First-principles data

HSE gives SnC in P3m1 a calculated band gap of 1.67 eV.
PET-OMAD-S (machine-learned potential) predicts that MgZnSi2Sb2P2 in C2 has a bulk modulus of 61 GPa.